DFT results

LuPd5Al2 (No. 139)
functional: r2SCAN meta-GGA
formation energy: -0.98 eV per atom

Sc4CoPd2Zn (No. 166)
functional: r2SCAN meta-GGA
formation energy: -0.61 eV per atom

NaBaAgHfS4 (No. 112)
functional: LAK
remark: doubtful: it includes the strain energy of another functional's geometry
formation energy: -1.64 eV per atom

TiCr2NbO8 (No. 21)
functional: DFT (PBEsol)
formation energy: -2.47 eV per atom

Pb2LaTaO6 (C2/m)
functional: MACE-MPA-0 (machine-learned potential)
formation energy: -2.48 eV per atom

CaGdSeS (No. 99)
functional: SevenNet-0 (machine-learned potential)
remark: not the ground state
formation energy: -1.97 eV per atom

MnFe3C4 (No. 25)
functional: HSE06 hybrid DFT
remark: doubtful: it includes the strain energy of another functional's geometry
formation energy: 1.44 eV per atom

H4NiNBr3 (No. 173)
functional: r2SCAN meta-GGA
formation energy: -0.68 eV per atom